DFT results

Q: What does r2SCAN+rVV10 give for monoclinic CaPd3ZnAl (P2/m)?
A: The V/N is 17 Å³/atom.

Task: estimate the DFT-PBEsol result for tetragonal NbVF6 (I4/mmm) (ε_[110] = +0.5%, uniaxial).
Answer: mean ε_trans -0.033 %